First-principles data

Q: What does DFT (r2SCAN) give for a vacant tungsten site in Si3W5 [I4/mcm, No. 140] (16-fold site with m.. symmetry)?
A: The ΔV_rel, 128-site supercell is -3.6 Å3.

Task: estimate the DFT (r2SCAN) result for fluorine at an interstitial site in AlN2Ti [I41/amd, No. 141] (most stable site, F takes a site of N and pushes that atom out, F next to 2 Al and 3 Ti and 1 N, host N displaced off the lattice sites) (remark: rough, from a coarse k-mesh).
Answer: relaxation volume ΔV_rel 12.6 Å3

Task: estimate the DFT (r2SCAN) result for a substitutional lithium impurity in Rh [Fm-3m, No. 225].
Answer: ΔV_rel, 216-site supercell -2.0 Å3, nearest defect atom–Rh distance 2.68 Å and Bader net charge of the lithium atom forming the defect 0.85 e

Task: estimate the DFT (r2SCAN) result for N trapped at a vacancy of Pt in PtAl2 [Fm-3m] (N next to 4 Al) (remark: rough, from a coarse k-mesh).
Answer: relaxation volume ΔV_rel -4.1 Å3

Task: estimate the DFT (r2SCAN) result for the nitrogen-nitrogen pair (N_i–N_i) in monoclinic HfO2 [P21/c, No. 14] (lowest-energy configuration for each charge state) (remark: not checked against measurements).
Answer: relaxation volume ΔV_rel of the 0 charge state 12.6 Å3, slope of the defect formation energy versus biaxial strain in the (001) plane (tensile positive) for charge state 0 -88 meV/% and dE_f/dε (uniaxial stress ∥ [100], tensile ε > 0, q = 0) -46 meV/%

Q: What does DFT (r2SCAN) give for a vanadium-for-silicon substitution in CoSi [P213, No. 198]?
A: The ΔV_rel, 216-site supercell is 2.5 Å3, the nearest defect atom–Co distance is 2.35 Å, the distance of the V defect atom from the centre of its site is 0.06 Å and the Bader net charge of the vanadium atom forming the defect is 1.13 e.

Q: What does hybrid DFT (HSE06) give for the hydrogen-hydrogen pair (H_i–H_i) in HfO4Zr [Pc, No. 7] (ordered alloy, lowest-energy configuration for each charge state) (remark: not checked against measurements)?
A: The relaxation volume ΔV_rel of the 0 charge state is 5.1 Å3, the slope of the defect formation energy versus biaxial strain in the (001) plane (tensile positive) for charge state 0 is -117 meV/% and the dE_f/dε (uniaxial stress ∥ [100], tensile ε > 0, q = 0) is -29 meV/%.

Task: estimate the DFT (r2SCAN) result for the chlorine-vacancy pair (Cl_O–Va_O) in bixbyite In2O3 [Ia-3, No. 206] (in the lowest-energy configuration along its migration path) (remark: a rival form or path lies close; not checked against measurements).
Answer: V_rel (q = +3, E_F = VBM) 15.9 Å3 and charge-state +3 relaxation volume, Fermi level pinned to the conduction band edge 32.1 Å3

Task: estimate the DFT (r2SCAN) result for tungsten vacancy diffusion in W [Im-3m, No. 229] (matrix self-diffusion).
Answer: ground-state relaxation volume -5.0 Å3 and defect relaxation volume in the saddle-point configuration -4.4 Å3

Task: estimate the DFT (r2SCAN) result for P on Al's site in B2 RuAl [Pm-3m] (remark: not checked against measurements).
Answer: relaxation volume ΔV_rel -3.0 Å3, biaxial strain coefficient of the formation energy, (001) plane, tensile strain positive 45 meV/% and dE_f/dε (uniaxial stress ∥ [100], tensile ε > 0) 15 meV/%

Q: What does hybrid DFT (HSE06) give for As on Si's site next to interstitial C in diamond cubic Si [Fd-3m] (in its lowest form at each charge)?
A: The relaxation volume ΔV_rel of the 0 charge state is 8.5 Å3, the (dE_f/dε_∥)_min over orientations, (001) biaxial strain, tension positive, q = 0 is -152 meV/%, the largest (most positive or least negative) strain derivative of the formation energy among defect orientations, (001) biaxial tension, q = 0 is 108 meV/%, the strain sensitivity of the defect formation energy under [110] uniaxial tensile stress, signed minimum over orientations (q = 0) is -89 meV/% and the strain derivative of the defect formation energy for uniaxial stress along [110] (tensile strain positive), charge state 0, maximum over defect orientations is 92 meV/%.

Task: estimate the DD-r2SCAN result for the carbon-carbon pair (C_O–C_O) in monoclinic Ga2O3 (lowest-energy configuration for each charge state) (remark: not checked against measurements).
Answer: V_rel (q = -1, E_F = VBM) 8.4 Å3 and charge-state -1 relaxation volume, Fermi level pinned to the conduction band edge 1.2 Å3

Q: What does HSEsol give for a substitutional cobalt impurity in Ge (lowest-energy configuration for each charge state)?
A: The relaxation volume ΔV_rel of the 0 charge state is -4.0 Å3, the (dE_f/dε_∥)_min over orientations, (001) biaxial strain, tension positive, q = 0 is -15 meV/%, the largest (most positive or least negative) strain derivative of the formation energy among defect orientations, (001) biaxial tension, q = 0 is 104 meV/%, the strain sensitivity of the defect formation energy under [110] uniaxial tensile stress, signed minimum over orientations (q = 0) is -7 meV/% and the strain derivative of the defect formation energy for uniaxial stress along [110] (tensile strain positive), charge state 0, maximum over defect orientations is 51 meV/%.

Task: estimate the DFT (r2SCAN) result for a zinc-for-nickel substitution in AlNi [Pm-3m, No. 221].
Answer: ΔV_rel, 216-site supercell 4.8 Å3, nearest defect atom–Al distance 2.56 Å and Bader net charge of the zinc atom forming the defect -1.06 e

Task: estimate the DD-r2SCAN result for O on As's site next to a vacancy of Ga in zinc-blende GaAs [F-43m] (in its lowest form at each charge).
Answer: V_rel (q = -1, E_F = VBM) -29.5 Å3, charge-state -1 relaxation volume, Fermi level pinned to the conduction band edge -47.7 Å3, lowest (most negative or least positive) strain derivative of the formation energy among defect orientations, (001) biaxial tension, charge state -1, Fermi level at the valence band maximum 129 meV/%, biaxial strain coefficient of the defect formation energy ((001) plane, tensile positive), highest value over all orientations, charge state -1, Fermi energy at the valence-band edge 173 meV/%, strain sensitivity of the defect formation energy under [110] uniaxial tensile stress, signed minimum over orientations (q = -1, Fermi level at VBM) 33 meV/% and max. dE_f/dε over orientations (uniaxial stress ∥ [110], tensile ε > 0, q = -1, E_F = E_VBM) 136 meV/%

Task: estimate the RPBE result for a niobium-for-molybdenum substitution in α-MoSi2 [I4/mmm, No. 139] (remark: not checked against measurements).
Answer: relaxation volume ΔV_rel 3.3 Å3, biaxial strain coefficient of the formation energy, (001) plane, tensile strain positive -28 meV/% and dE_f/dε (uniaxial stress ∥ [100], tensile ε > 0) -10 meV/%

Q: What does DFT (r2SCAN) give for the nitrogen-hydrogen pair (N_C–H_i) in β-CSi (lowest-energy configuration for each charge state) (remark: not checked against measurements)?
A: The relaxation volume ΔV_rel of the 0 charge state is -0.4 Å3, the (dE_f/dε_∥)_min over orientations, (001) biaxial strain, tension positive, q = 0 is 4 meV/%, the largest (most positive or least negative) strain derivative of the formation energy among defect orientations, (001) biaxial tension, q = 0 is 15 meV/%, the strain sensitivity of the defect formation energy under [110] uniaxial tensile stress, signed minimum over orientations (q = 0) is -6 meV/% and the strain derivative of the defect formation energy for uniaxial stress along [110] (tensile strain positive), charge state 0, maximum over defect orientations is 22 meV/%.

Task: estimate the DFT (r2SCAN) result for carbon at an interstitial site in low quartz (O2Si) (lowest-energy configuration for each charge state) (remark: not checked against measurements).
Answer: V_rel (q = -1, E_F = VBM) 9.2 Å3 and charge-state -1 relaxation volume, Fermi level pinned to the conduction band edge -5.7 Å3

Task: estimate the r2SCAN (VASP) result for Te_Ru at the (111) intrinsic stacking fault in Ru [Fm-3m, No. 225].
Answer: relaxation volume at a bulk-like site far from the fault plane 7.1 Å3

Task: estimate the DFT (PBEsol) result for oxygen at an interstitial site in AlAs (in the lowest-energy configuration along its migration path) (remark: a rival form or path lies close; not checked against measurements).
Answer: relaxation volume ΔV_rel of the 0 charge state 12.0 Å3

Task: estimate the DFT (r2SCAN) result for nickel on the silicon site in Ni2Si [Pnma, No. 62].
Answer: ΔV_rel, 192-site supercell -0.5 Å3, nearest defect atom–Ni distance 2.36 Å, distance of the Ni defect atom from the centre of its site 0.18 Å and Bader net charge of the nickel atom forming the defect -0.03 e

Task: estimate the DFT (r2SCAN) result for an oxygen divacancy (Va_O–Va_O) in GaInO4Zn [P2/m, No. 10] (cations ordered, energetically most favourable configuration at each charge) (remark: not checked against measurements).
Answer: relaxation volume ΔV_rel of the 0 charge state -12.2 Å3, slope of the defect formation energy versus biaxial strain in the (001) plane (tensile positive) for charge state 0 243 meV/% and dE_f/dε (uniaxial stress ∥ [100], tensile ε > 0, q = 0) 90 meV/%

Q: What does DFT (r2SCAN) give for the phosphorus-antimony pair (P_Ge–Sb_Si) in zincblende GeSi [F-43m, No. 216] (ordered alloy, lowest-energy configuration for each charge state) (remark: not checked against measurements)?
A: The V_rel (q = +1, E_F = VBM) is 10.5 Å3, the charge-state +1 relaxation volume, Fermi level pinned to the conduction band edge is 7.7 Å3, the slope of defect formation energy vs. (001) biaxial tensile strain, charge state +1, Fermi level at VBM is -72 meV/%, the strain sensitivity of the defect formation energy under [110] uniaxial tensile stress, signed minimum over orientations (q = +1, Fermi level at VBM) is -64 meV/% and the max. dE_f/dε over orientations (uniaxial stress ∥ [110], tensile ε > 0, q = +1, E_F = E_VBM) is -6 meV/%.

Task: estimate the DFT (r2SCAN) result for a substitutional lead impurity in Nb [Im-3m, No. 229].
Answer: ΔV_rel, 216-site supercell 5.5 Å3, nearest defect atom–Nb distance 2.97 Å and Bader net charge of the lead atom forming the defect -0.97 e

Q: What does DFT (r2SCAN) give for copper vacancy diffusion in Cu [Fm-3m, No. 225] (matrix self-diffusion)?
A: The ground-state relaxation volume is -3.7 Å3 and the defect relaxation volume in the saddle-point configuration is -2.0 Å3.

Q: What does DFT (PBEsol) give for a zirconium-for-titanium substitution in NTi (remark: not checked against measurements)?
A: The relaxation volume ΔV_rel is 5.6 Å3, the biaxial strain coefficient of the formation energy, (001) plane, tensile strain positive is -169 meV/% and the dE_f/dε (uniaxial stress ∥ [100], tensile ε > 0) is -70 meV/%.

Q: What does DFT (r2SCAN) give for interstitial Li in monoclinic ZrO2 [P21/c] (in the lowest form on its migration path) (remark: a rival form or path lies close; not checked against measurements)?
A: The V_rel (q = +1, E_F = VBM) is 2.3 Å3 and the charge-state +1 relaxation volume, Fermi level pinned to the conduction band edge is 2.5 Å3.

Q: What does DD-r2SCAN give for an iridium-for-aluminum substitution in corundum (Al2O3) (lowest-energy configuration for each charge state) (remark: not checked against measurements)?
A: The V_rel (q = +1, E_F = VBM) is 6.6 Å3 and the charge-state +1 relaxation volume, Fermi level pinned to the conduction band edge is 14.7 Å3.

Q: What does hybrid DFT (HSE06) give for N on P's site next to interstitial H in zinc-blende InP [F-43m] (in its lowest form at each charge)?
A: The V_rel (q = +1, E_F = VBM) is -4.5 Å3, the charge-state +1 relaxation volume, Fermi level pinned to the conduction band edge is 9.7 Å3, the slope of defect formation energy vs. (001) biaxial tensile strain, charge state +1, Fermi level at VBM is 18 meV/%, the strain sensitivity of the defect formation energy under [110] uniaxial tensile stress, signed minimum over orientations (q = +1, Fermi level at VBM) is -20 meV/% and the max. dE_f/dε over orientations (uniaxial stress ∥ [110], tensile ε > 0, q = +1, E_F = E_VBM) is 38 meV/%.

Task: estimate the hybrid DFT (HSE06) result for a silver-for-aluminum substitution in AlN (lowest-energy configuration for each charge state) (remark: not checked against measurements).
Answer: V_rel (q = -1, E_F = VBM) 9.6 Å3, charge-state -1 relaxation volume, Fermi level pinned to the conduction band edge 2.6 Å3, slope of defect formation energy vs. (001) biaxial tensile strain, charge state -1, Fermi level at VBM -340 meV/% and ∂E_form/∂ε for [100] uniaxial loading with free lateral relaxation, tensile strain positive, charge -1, Fermi energy at the VBM -121 meV/%

Task: estimate the DFT (r2SCAN) result for a substitutional nickel impurity in diamond (C) (lowest-energy configuration for each charge state).
Answer: V_rel (q = +1, E_F = VBM) 7.9 Å3, charge-state +1 relaxation volume, Fermi level pinned to the conduction band edge 8.7 Å3, lowest (most negative or least positive) strain derivative of the formation energy among defect orientations, (001) biaxial tension, charge state +1, Fermi level at the valence band maximum -455 meV/%, biaxial strain coefficient of the defect formation energy ((001) plane, tensile positive), highest value over all orientations, charge state +1, Fermi energy at the valence-band edge -366 meV/%, strain sensitivity of the defect formation energy under [110] uniaxial tensile stress, signed minimum over orientations (q = +1, Fermi level at VBM) -296 meV/% and max. dE_f/dε over orientations (uniaxial stress ∥ [110], tensile ε > 0, q = +1, E_F = E_VBM) -153 meV/%

Q: What does DD-r2SCAN give for a copper-for-aluminum substitution in rhombohedral perovskite AlLaO3 (lowest-energy configuration for each charge state) (remark: rough, as the host's stress is far from linear; not checked against measurements)?
A: The V_rel (q = -2, E_F = VBM) is 14.5 Å3, the charge-state -2 relaxation volume, Fermi level pinned to the conduction band edge is 17.1 Å3, the slope of defect formation energy vs. (001) biaxial tensile strain, charge state -2, Fermi level at VBM is -318 meV/% and the ∂E_form/∂ε for [100] uniaxial loading with free lateral relaxation, tensile strain positive, charge -2, Fermi energy at the VBM is -75 meV/%.